r2SCAN predicts that Sr3CdO4 (space group Pm-3m) has a computed band gap of 1.13 eV.
r²SCAN+rVV10 predicts that the (-411) surface of MoIn3Al8Sb12 (space group P1) has a surface energy of 0.69 J/m².
HSE06 gives LaAg(CO3)2 (space group C2/c) a volume of 14.2 Å³ per atom.
r2SCAN predicts that β-MgPd3 (space group Pm-3m) has a formation energy of -0.47 eV per atom.